First-principles data

Crystal, Symmetry, Case, Method, Remark, Result
amorphous phase of InGaZnO4 (3 K/ps quench), -, "Zn atom (bonded to 4 O at 1.90 to 2.00 Å), quenched, defect-free, sample ID 3", LAK on r²SCAN geometries, such values missed their lab check; a learned potential made the glass, quadrupole coupling C_Q of ⁶⁷Zn -18.4 MHz
the gas-phase reaction Al(NMe2)3 + NH3 → Al(NH2)(NMe2)2 + HNMe2, -, -, PBE0-D3(BJ), not checked against measurements, reaction enthalpy at 298 K -1.6 kJ/mol; reaction entropy at 298 K and 1 bar 38 J/(mol K)
zinc-blende GaP, F-43m, "vacancy of P, charge +2, spin 1/2, about C3v symmetry, nucleus: Ga with 3 P at 2.31 Å, 4.32 Å from the atom with the most spin", DFT-HSE06, this charge is never the stable one, net spin on the atom (in its Voronoi cell) 0.149 electrons; net s spin on the atom (in its PAW sphere) 0.004 electrons; net p spin on the atom (in its PAW sphere) 0.058 electrons; net d spin on the atom (in its PAW sphere) 0.002 electrons
rutile GeO2, -, "N_O-N_O associate, q = +2", DFT-r2SCAN, -, Bader charge of Ge (one atom 1.9 Å from the defect's centre) 2.47 e; Bader charge of O (one atom 2.3 Å from the defect's centre) -1.24 e; Bader charge of Ge (one atom 2.4 Å from the defect's centre) 2.49 e; Bader charge of O (one atom 2.4 Å from the defect's centre) -1.28 e; Bader charge of O (one atom 2.5 Å from the defect's centre) -1.25 e; Bader charge of Ge (one atom 2.6 Å from the defect's centre) 2.53 e
bromellite (BeO), -, Si_i defect, r²SCAN with HSE06 band edges, a lower state may be missing; an unsure finite-size correction; such peaks were too low in GaN, emission peak if radiative (electron capture at charge +4) 1.61 eV
the reaction COH* → OH* + C* on Rh(111) precovered with 6.0 O per nm², -, 1.01 nm² cell, harmonic transition-state theory on optB88-vdW//rev-vdW-DF2, the same calculation in rev-vdW-DF2 missed its lab check on clean surfaces' barriers, "log10 of the forward rate constant in s⁻¹ (200 °C) -7.6; log10 of the forward rate constant in s⁻¹ (300 °C) -4.1; log10 of the forward rate constant in s⁻¹ (400 °C) -1.6; log10 of the backward rate constant in s⁻¹ (300 °C, per site at unit coverages) 6.2"
bare Mo(110) surface versus an amorphous Si3N4 surface with 4.3 NH2 per nm² and 4.3 NH per nm², -, "initial uptake of tetrakis(dimethylamido)molybdenum after the inhibitor acetic acid (100 Pa; a full layer wherever it stays), 10 Pa precursor partial pressure", transition-state theory on r²SCAN+rVV10 (no better than guessing on published processes), "this method missed its lab check on sticking probabilities; first steps on ideal surfaces, not a film's selectivity; one patch of a glass that a learned potential made; the reference surface relaxed to a lower form; the slab has a lower form; this approach missed its lab check on selectivity; uptake on Si3N4 may be too low", log10 of the uptake rate on Mo(110) over that on Si3N4 (150 °C) 11.1
pseudomorphic Cu film on Ru(0001), -, -, DFT-PBEsol, the same calculation in r2SCAN+rVV10 missed its lab check on wetting, "energy per atom to add monolayer 1 from the unstrained bulk metal (negative if it wets) -0.22 eV; energy per atom to add monolayer 2 from the unstrained bulk metal 0.05 eV; energy per atom to add monolayer 3 from the unstrained bulk metal 0.07 eV; change in surface energy from the first monolayer, against the bulk metal -0.56 J/m²; binding energy per atom of the first monolayer against free atoms (positive if bound) 4.30 eV; energy per atom to bury the first monolayer under the substrate's top layer 0.96 eV"
"TiO2/ZrO2 superlattice (rutile phase, (100) stacking)", -, "1 and 3 cation planes in turn, stress-free, space group P2, the ideal rutile cell's axes, single domain at 0 K and fixed strain", DFT-PBEsol, "the same calculation in r2SCAN+rVV10 missed its lab check; the cell is polar, so this may be a frozen ferroelectric's response; undoped rutile TiO2 comes out much too soft", mean static permittivity 37.3; static permittivity normal to the layers 39.4; static permittivity along a 39.4; static permittivity along b 40.6; static permittivity along c 31.8
MoOCl4(a) → MoOCl3(a) + Cl(a) on the Mo(321) surface with a preadsorbed hydrogen density of 10.8 atoms/nm², -, lateral cell area: 1.11 nm², rev-vdW-DF2, this method missed its lab check on clean surfaces' barriers, "energy of the transition state relative to the gas-phase reactant -5.18 eV; energy of the transition state less that on the clean surface, both relative to the gas 1.61 eV"
gaseous Cr(PF3)5, -, -, ωB97M-V//PBE0-D3(BJ), -, energy of the triplet relative to the singlet 37.8 kJ/mol
gas-phase dissociative electron attachment e⁻ + MnMe2 → MnMe + CH3⁻, -, -, CCSD(T)//ωB97X-D3(BJ), not checked against measurements; a ground state's spin is unsure, thermochemical threshold energy at 0 K 2.71 eV
Co, "P6_3/mmc, #194", "isolated [2-1-10] nanowire with a diameter of 1.27 nm, made, 30 atoms in one repeat length", DFT-PBEsol, -, mean change in bond length on relaxing from the ideal cut -1.0 %; largest distance between nuclei across the wire 11.9 Å
chlorinated (-111) facet of m-HfO2 carrying 9.2 Cl per square nanometre, -, "reaction Hf* + 4 Cl* + 4 Hacac(g) → Hf vacancy + Hf(acac)4(g) + 4 HCl(g) at a top Hf atom (originally bonded to 4 O and 3 Cl), A = 1.31 nm² per surface cell", r²SCAN+rVV10, this method missed its lab check on which materials etch; includes the strain of a crowded layer; may include a rearrangement of the surface, overall reaction energy per atom removed 0.71 eV
formation of a rearranged CF3CFCF2CF2CF3⁺ ion via e⁻ + C5F12 → CF3CFCF2CF2CF3⁺ + F + 2e⁻ in the gas phase, -, parent molecule: perfluoropentane, r²SCAN-D4//ωB97X-D3(BJ), -, thermochemical threshold energy at 0 K 13.99 eV
amorphous In2O3, -, "16 O atoms (those within 4 Å of the defect) at an O vacancy holding two H (charge 0; as two H on metals; the missing O was bonded to 4 In; nearest metals In at 2.0 Å, In at 2.1 Å, In at 2.9 Å, In at 3.2 Å and In at 3.6 Å)", DFT-r2SCAN, not checked against measurements; a learned potential made the glass; the structure isn't a minimum in HSE06, mean initial-state O 1s binding-energy shift (relative to the same atoms without the defect) -0.05 eV
coplanar Mo_Te–V_Te defect pair in 2D 2H-MoTe2 (free-standing monolayer), -, -, dielectric-dependent range-separated hybrid r²SCAN, the defect holds the carrier little better than the perfect sheet does; such values missed their lab check, transition level above valence band (-1/-2) 1.90 eV; transition level below conduction band (-1/-2) 0.00 eV; transition level relative to the vacuum level (-1/-2) -3.50 eV
amorphous Al2O3 with 7.2 OH/nm², -, "full inhibitor layer of (diethylamino)trimethylsilane (bound by SiMe3(NEt2) + H* → SiC3H9* + C4H11N), inhibitor coverage 2.7 nm⁻² (molecules), 1.11 nm² cell", r²SCAN+rVV10, this method missed its lab check on layers' densities and losses; one patch of a glass that a learned potential made; the slab has a lower form; this layer may not form, mean reaction energy per molecule -1.12 eV; reaction energy of putting back the most weakly held molecule -1.02 eV
ScRuP, "P-62m, #189", r2SCAN lattice parameters and atomic positions, HSE06 + Boltzmann transport with a constant mean free path, the same calculation in r2SCAN missed its lab check; so anisotropic that a polycrystal's value can lie far from the mean, apparent carrier density from the size of the mean Hall coefficient at 295 K 0.508 ×10²² cm⁻³; Hall mobility at 295 K per nm of mean free path 6.67 cm²/(V s)
hydrogen-terminated germanium (110) with one Ge-H bond per top-layer atom, -, "etch step (*Ge)(*GeH)2GeH + HF(g) → (*Ge)(*GeH)GeHF + *GeH2 (HF breaking the Ge-Ge chain bond), 1.36 nm² slab model", HSE06-D3(BJ)//r²SCAN+rVV10, "its k-points omit Γ, so the gap may be too wide", "theoretical gap of the thin slab with its surface states (before the step) 2.47 eV; highest occupied level of the slab (before the step, relative to vacuum) -5.13 eV; lowest unoccupied level of the slab (before the step, relative to vacuum) -2.66 eV; theoretical gap of the thin slab with its surface states (at the transition state) 2.10 eV; theoretical gap of the thin slab with its surface states (with the products adsorbed) 2.44 eV"
"amorphous mixed oxide of indium, gallium and zinc in the atomic proportions 2:1:1", -, "O atom (of a hydroxyl; neighbours In at 2.17 Å (which has 6 O), In at 2.25 Å (6 O), In at 2.29 Å (6 O); H at 0.967 Å; 0.97 Å from the defect) at interstitial H (charge +1; as a hydroxyl; nearest metals In at 2.7 Å, In at 2.7 Å, In at 2.8 Å, In at 3.2 Å and Ga at 3.4 Å)", r²SCAN with half a core hole, such values missed their lab check; a learned potential made the glass, shift of the onset of the O K-edge absorption (relative to the same atom without the defect) 2.71 eV; shift of the centroid of the O K-edge absorption (relative to the same atom without the defect) 1.72 eV
"Ru(0001), with a quarter layer of O in hcp hollows (2×2)", -, "O atom (bonded to C) of intact adsorbed CO, coverage 0.99 per nm²", r²SCAN ΔSCF on r²SCAN+rVV10 geometries, not checked against measurements, "core-level O 1s binding-energy shift (relative to O bonded to C in gaseous CO, after adding the adsorbate-free surface's work function) -5.61 eV; initial-state part of the O 1s shift (relative to O bonded to C in gaseous CO, after adding the adsorbate-free surface's work function) -0.70 eV; final-state (screening) part of the O 1s shift (relative to O bonded to C in gaseous CO, after adding the adsorbate-free surface's work function) -4.91 eV"
O interstitial near the amorphous Al2O3/amorphous InGa3Zn2O8 interface, -, "1.2 Å into the amorphous Al2O3 from interface 2, bonded to 1 Ga + 1 O + 1 Zn at charge +2, bonded to 2 Al + 1 Zn at charge -2", DFT-r2SCAN, one site in one model; a metastable level in HSE06; the glass itself may hold the carrier; not converged with the cell's size; the same calculation in HSE06 missed its lab check, transition level above valence band of amorphous InGa3Zn2O8 (0/-1) 1.42 eV
Si–O bond cleavage in SiH3-OH by HF with H3O⁺ in aqueous solution, -, associative route in 1 M pre-associated etchant with 3 extra explicit solvent waters, B3LYP-D4/C-PCM, this method missed its lab check, Gibbs energy rise at 25 °C (between the two points that set ωB97M-V's barrier) 47.2 kJ/mol